DFT results

Q: What does TM give for IrSbTe [P213]?
A: The direction-averaged hole mass m_h (harmonic mean) is 0.276 m₀.

Q: What does HSE06 give for C14H14I6Sn [Cc] (remark: doubtful)?
A: The direction-averaged hole mass m_h (harmonic mean) is 0.971 m₀.

Task: estimate the HLE16 result for Ca3V2O8 [C2/m] (-1.5% uniaxial strain along [010]) (remark: doubtful).
Answer: direction-averaged hole mass m_h (harmonic mean) 3.249 m₀

Task: estimate the HSE06+D3(BJ) result for C10H6F6N2O2 [P-1] (remark: doubtful).
Answer: direction-averaged hole mass m_h (harmonic mean) 5.867 m₀